Task: estimate the MS2 result for PdSBr (space group C2/m) (remark: doubtful: it includes the strain energy of another functional's geometry).
Answer: formation enthalpy -0.35 eV/atom

Q: What does SevenNet-l3i5 (machine-learned potential) give for ScPt6Cd (space group No. 123)?
A: The formation enthalpy is -0.65 eV/atom.